First-principles data

formula; space group; case; theory; remark; result
rutile TaO2; P42/mnm; at 6 GPa; DFT (PBEsol); -; N(E) within ~0.2 eV of EF 0.384 states/eV per atom
ordered WS1.75Se0.25; Cm; -; r2SCAN+rVV10; -; directionally averaged hole effective mass (harmonic mean) 0.625 m0
B11 TiCu; -; at 6 GPa; DFT (PBE); without LO-TO splitting; highest-frequency Γ mode without LO–TO splitting 316 cm⁻¹
TaNb2CN2; Imm2; -1.5% biaxial strain in the (001) plane; DFT (r2SCAN); -; cell volume per atom 10.8 Å³/atom
pyrochlore calcium pyrotantalate; -; -; RPBE; -; theoretical VBM–CBM gap 2.31 eV
ScSn2TaO6; Pmm2; -; DFT (PBE); -; "mass density 6.437 g cm⁻³; average nearest-neighbour interatomic distance 2.009 Å; cell parameter a 3.942 Å; b 8.022 Å; ⟨dNN⟩ (Sn site, 6-fold coordination) 2.551 Å"
KLi2AuO2; I4mm; uniaxially strained by +0.5% along [110]; DFT (PBE); -; "strain energy 0.095 meV per atom; σ_uniaxial (tensile > 0) 0.405 GPa"
Ga5AlN6; Cm; -; PET-OMAD-S (machine-learned potential); -; "Hill shear modulus 103.3 GPa; VRH Young's modulus 261.3 GPa; ν_VRH 0.265; empirically predicted hardness HV 15.60 GPa; longitudinal sound velocity vl (polycrystalline) 7.548 km/s; isotropic aggregate VS 4.271 km/s"